Calculated properties

Crystal, Space group, Functional, Remark, Enthalpy of formation [eV atom⁻¹]
Ga2Al3BN6, R3, RPA@r²SCAN, doubtful: it includes the strain energy of another functional's geometry, -1.10
L12 TaRh3, -, WC, -, -0.61
Mg3ZnTi2Si2O12, P1, r2SCAN meta-GGA, -, -2.98
Li2SiSe2S, Cmc21, MACE-MPA-0 (machine-learned potential), -, -0.92
Sc4SeS4, C2/m, WC, doubtful: it includes the strain energy of another functional's geometry, -2.05
PbRh2S6, P-31m, DFT (PBEsol), -, -0.30
Hf8Ru3Pd, P4/mmm, r2SCAN meta-GGA, -, -0.50
V2MoGe6, C222, WC, doubtful: it includes the strain energy of another functional's geometry, -0.24
lithium hexachloroniobate, R-3, DFT-LDA, doubtful: it includes the strain energy of another functional's geometry, -1.60
PtNi3Ge2, P4mm, mBEEF, -, -0.39
V5Pb, Cmmm, HSE06 hybrid DFT, -, 0.07
Ge6SiC, P3m1, r2SCAN meta-GGA, -, 0.33